First-principles data

Compound & Symmetry & Functional & Remark & Enthalpy of formation [eV per atom] & expt. \\
\hline
ScSbSTe2 & R3m & PBE+D3(BJ) & - & -0.83 & - \\
TlAu3NI & P3m1 & DFT (PBEsol) & doubtful & 0.40 & - \\
BaO2 & I41/amd & DFT (PBEsol) & doubtful & -0.96 & BaO2 (I4/mmm): formation enthalpy -629.7 kJ/mol (298 K) \\
orthorhombic CdP2 & - & r2SCAN meta-GGA & - & -0.20 & - \\
NaScBi2Sb2 & Pm & PET-OMat-S (machine-learned potential) & - & -0.29 & - \\
CdCoO2 & R3m & DFT (PBE) & not the ground state & -0.77 & - \\
K6NI3 & Fm-3m & PET-MAD-S 1.6 (machine-learned potential) & - & -0.93 & - \\
LaAlPAs & P3m1 & DFT-LDA & - & -0.53 & - \\
Hf2CO & R-3m & DFT-LDA & - & -2.08 & - \\
TaVO5 & Cm & DFT (PBE) & - & -2.49 & - \\
wolframite-type ZnWO4 & - & r2SCAN meta-GGA & doubtful: it includes the strain energy of another functional's geometry & -2.14 & formation enthalpy -294.6 kcal/mol, or -2.129 eV/atom (sanmartinite, 298 K) \\
TiWNS & P-6m2 & LAK & doubtful: it includes the strain energy of another functional's geometry & -0.64 & - \\